| Compound | Symmetry | System | Method | Result | experiment |
|---|---|---|---|---|---|
| HfRhGe | P6̄2m, hexagonal | (0001) plane strained biaxially by +1% | SevenNet-0 (machine-learned potential) | cell volume per atom 16.7 A^3/atom | - |
| α-quartz SiO₂ | P3₂21, trigonal | - | DFT-PBEsol | total (electronic + ionic) dielectric constant 4.6 | static permittivity = 4.4 (α-quartz) |
| NbS2 | - | sheet, -1.5% biaxial strain in its plane | DFT-PBE | electronic density of states near the Fermi level (within about 0.2 eV) 0.583 states/eV per atom | - |
| GaAl3As4 | Pm | - | DFT-PBE | a 6.662 Å; unit-cell parameter b 4.055 Å; cell length c 7.012 Å; density 3.947 g/cm^3; avg. NN distance r_NN 2.482 Å; ∠(a, c) of the conventional cell 90.02 ° | - |